DFT results

ThZr2N in Cmmm; r²SCAN; volume: 20.6 A^3/atom
KAlSi2P4 in I-4m2; r²SCAN; D_calc: 2.42 g cm⁻³; cohesive energy per atom: 3.80 eV/atom; electronic density of states at the Fermi level N(EF): 0.213 per eV per atom
TlGeCl3 in Pna21, carriers: holes; HSE06; HSE06 hole effective mass along the lightest direction: 0.41 m₀; largest principal hole effective mass (HSE06): 0.92 m₀; assured m*_DOS,h (HSE06): 0.60 m₀; Nv*K* for holes (HSE06): 1.0; assured Nv*K* for holes (HSE06): 1.0; smallest HSE06-calculated vertical energy distance from the hole band to the next band near the VB edge: 0.58 eV
BaOs2P2 in I4/mmm; r²SCAN; D_calc: 9.55 g cm⁻³; energy relative to competing phases: -132 meV atom⁻¹; cohesive energy per atom: 5.82 eV/atom; electronic density of states at the Fermi level N(EF): 0.34 per eV per atom
Cd7Zn24AlPTe31 in Cm; HSEsol; D_calc: 5.72 g cm⁻³; energy relative to competing phases: 20 meV atom⁻¹
Ra3Ge2Si2Se in I4cm, neutral Vac_Se; r2SCAN+rVV10; change in net magnetic moment per vacancy: 0.00 Bohr magnetons
BaSrNdAlSe5 in Fmmm, neutral Vac_Se, Se-rich; r²SCAN; formation energy E_f: 2.97 eV
Ba3PtZrSe2S4 in Cc; r²SCAN; volume: 27.9 A^3/atom
Rh3CuGa6 in P3m1, (10-10) surface; r²SCAN; E_surf: 1.23 J/m2
Sr16AgAu28 in P2/m; r2SCAN+rVV10; volume: 25.3 A^3/atom
Cd2Pb3Bi in I41/amd, (112) surface; r²SCAN; E_vac − EF: 3.89 eV
Sr11P6O2 in P-4m2, (102) surface; r²SCAN (remark: perhaps lowered by a distortion); E_surf: 0.72 J/m2